Calculated properties

InSrI₃ [Cmcm]; r2SCAN+rVV10; mean Bader charge (Sr): 1.54 e; mean Bader charge (In): 0.68 e; mean Bader charge (I): -0.74 e
Ag₉Zr [C2/m]; r2SCAN; mean Bader charge (Zr): 1.60 e; mean Bader charge (Ag): -0.18 e
SnAuSc₄O [Cmcm]; r2SCAN; mean Bader charge (Sc): 1.55 e; mean Bader charge (Au): -2.57 e; mean Bader charge (Sn): -2.10 e; mean Bader charge (O): -1.52 e
GaYTe₂ [R3̄m]; r2SCAN+rVV10; mean Bader charge (Y): 1.82 e; mean Bader charge (Ga): 0.47 e; mean Bader charge (Te): -1.15 e